Formula; Symmetry; Case; Functional; Remark; Result
Si nitride Si-N scission by HCl (Si(NHSiH3)2F-NHSiH3 cluster, aqueous phase); -; 3 further explicit waters, etchant at 1 mol/L, its parts already together, associative path; r2SCAN-D4/SMD//B3LYP-D4; "this method missed its lab check; ωB97M-V's Si-N barriers are far below those from measured etch rates"; "Gibbs energy barrier at 25 °C (largest rise from the reactants or any minimum reached first, even off the path) 89.1 kJ/mol; log10 of the Eyring rate per bond in s⁻¹ (25 °C, 1 mol/L of preassociated etchant) -2.8"
amorphous oxide with a metal composition of In:Ga:Zn = 2:1:1; -; nearest metal to an H on metal at interstitial H (charge -1); HSE06 ΔSCF on r2SCAN geometries; "not checked against measurements; a learned potential made the glass; without the cell's charged background, about 0.2 eV higher per unit of positive charge; some sites include a lasting rearrangement of the glass; most sites probably have a lower form"; "core-level Ga 2p binding-energy shift (relative to its element's mean in the defect-free film, mean over 7 sites where that is Ga) -0.04 eV; core-level Ga 2p binding-energy shift (relative to its element's mean in the defect-free film, lowest of 7 sites where that is Ga) -0.35 eV; core-level Ga 2p binding-energy shift (relative to its element's mean in the defect-free film, highest of 7 sites where that is Ga) 0.26 eV; core-level Ga 2p binding-energy shift (relative to its element's mean in the defect-free film, mean over the 3 sites where it's bonded to 3 O and 1 H) -0.07 eV; core-level Ga 2p binding-energy shift (relative to its element's mean in the defect-free film, mean over the 4 sites where it's bonded to 4 O and 1 H) -0.03 eV; core-level In 3d binding-energy shift (relative to its element's mean in the defect-free film, mean over 10 sites where that is In) -0.20 eV"
gaseous IrF3(OH); -; name: trifluoro(hydroxo)iridium; binary-encounter-Bethe (BEB) theory on Hartree-Fock orbitals with an ωB97M-V threshold; "not checked against measurements; its ionization threshold is unsure; Hartree-Fock's electronic state may differ from DFT's"; "total electron-impact ionization cross section at 12 eV 0.0139 Å²; total electron-impact ionization cross section at 15 eV 0.127 Å²; total electron-impact ionization cross section at 20 eV 0.967 Å²; total electron-impact ionization cross section at 30 eV 3.54 Å²; total electron-impact ionization cross section at 50 eV 6.43 Å²; total electron-impact ionization cross section at 70 eV 7.66 Å²"
zirconium antimonide Zr5Sb4; P63/mcm; r2SCAN structure; HSE06 + Boltzmann transport with a constant mean free path; not checked against measurements; "transverse orbital magnetoresistance Δρ/ρ (averaged over three axes, with field times mean free path at 100 T nm) 4.0 %; transverse orbital magnetoresistance Δρ/ρ (averaged over three axes, with field times mean free path at 1000 T nm) 68 %; longitudinal orbital magnetoresistance Δρ/ρ (averaged over three axes, with field times mean free path at 100 T nm) 2.1 %; longitudinal orbital magnetoresistance Δρ/ρ (averaged over three axes, with field times mean free path at 1000 T nm) 26 %"
4H-carborundum; -; titanium incorporated on the silicon sublattice complexed with a vacant carbon site (TiSi–VC), 4H polytype, charge +1, spin 1/2, on the hexagonal site of C and the quasi-cubic site of Si, about Cs symmetry, nucleus: C with 4 Si at 1.88 to 1.90 Å, 5.74 Å from the atom with the most spin; r2SCAN on HSE06 geometries; -; net spin on the atom (in its Voronoi cell) 0.013 electrons
Si2N2O (amorphous); -; reaction Si-N + HBr → Si-Br + H-N of one molecule with one Si-N bond, lowest found in a search over such bonds; PBE0-D3(BJ) on r2SCAN+rVV10 geometries; "barely checked against measurements; a learned potential made the glass; probably about 0.2 eV too low, to judge by coupled cluster on molecules; the molecule may have easier ways to react; the attacked bond doesn't fully break"; transition-state energy (relative to the free gas and the empty glass) 0.48 eV
2H-molybdenum(IV) telluride; P63/mmc; ruthenium incorporated on the molybdenum sublattice (RuMo), in the growth that favours it most, with chemical potentials relative to the elements of -1.24 eV for Ru and -0.92 eV for Mo; r2SCAN+rVV10 with HSE06 band edges; "a lower state may be missing; not checked against measurements"; "formation energy with Fermi level at valence band top (charge -1) 2.52 eV; formation energy with Fermi level at valence band top (charge -2) 3.95 eV"
wurtzite AlN; P63mc; P on N's site, charge +1, spin 1/2, about C3v symmetry, nucleus: Al with 4 N at 1.90 to 1.91 Å, 3.1 Å from the atom with the most spin; hybrid DFT (HSE06); -; "quadrupole coupling eQVzz/h of ²⁷Al 1.10 MHz; field-gradient asymmetry η 0.00; net spin on the atom (in its Voronoi cell) 0.002 electrons; net s spin on the atom (in its PAW sphere) 0.001 electrons; net p spin on the atom (in its PAW sphere) -0.002 electrons"